- MnPd2 in Pnma, #62: r2SCAN formation enthalpy -0.46 eV/atom
- SrTeO3 in P2_1/c, #14: HSE06 formation enthalpy -1.95 eV/atom